Simulation summary

Calculations on a Cd$_3$SeS$_2$(1 1 0) slab [Cmc2$_1$] (12.6 Å thick layer) with r²SCAN yield an ionization potential (IP) of 6.25 eV.
Calculations on the (100) surface of Cs2LiVS4 [Fddd] (4.4 Å film) with revPBE yield an ionization potential (IP) of 3.62 eV.
When the (110) surface of AlSb (F-43m) is measured, the ionisation energy is 5.22 eV (single crystal, (110) face, 2e+17 carriers per cm³, 300 K, p-type, photoemission threshold). Calculations on the (110) surface of AlSb [F-43m] (8.8 Å film) with HSE06 yield an ionization potential (IP) of 5.31 eV.
With HSE06, we obtain for a sheet of MnPS3 [C2/m] (1 layer) (remark: not the ground state) an ionization potential (IP) of 6.28 eV.
With PBE0@PBE, we obtain for an ordered Cd$_{0.5}$Zn$_{0.5}$F$_2$(0 1 0) slab [Cmmm] (14.0 Å thick layer) an ionization potential (IP) of 10.56 eV.
Calculations on a 2D sheet of ordered Mg$_{0.5}$Cd$_{0.5}$Cl$_2$ [C2/m] (2-layer) with optB86b-vdW yield an ionization potential (IP) of 8.01 eV.
With PBEsol, we obtain for the (11-20) surface of SrCa4S5 [R-3m] (8.1 Å film) an ionization potential (IP) of 4.45 eV.
Calculations on a zirconium dioxide(0 1 0) slab [Pca2$_1$] (5.1 Å thick layer) with PBE yield an ionization potential (IP) of 7.20 eV.
Calculations on a CsKS(1 1 0) slab [F-43m] (8.2 Å thick layer) with RPBE yield an ionization potential (IP) of 2.57 eV.
Calculations on a Ga$_2$AlAs$_3$(0 1 0) slab [Imm2] (6.0 Å thick layer) with PBEsol yield an ionization potential (IP) of 5.24 eV.
With PBE0@PBE, we obtain for a 2D sheet of ordered W$_{0.75}$Mo$_{0.25}$S$_{1.75}$Te$_{0.25}$ [Cm] (2-layer) (remark: doubtful) an ionization potential (IP) of 5.25 eV.
Calculations on a 2D sheet of ordered In$_{0.75}$Ga$_{0.25}$Se$_{0.75}$S$_{0.25}$ with HSE06 yield an ionization potential (IP) of 6.46 eV.